- an SnS-type monolayer of GeS, at +1% biaxial strain, in a form with the cell's two metals shifted opposite ways, on the polar form's lattice: DFT-r2SCAN (remark: not checked against measurements) energy relative to the polar form 245.31 meV per 4-atom cell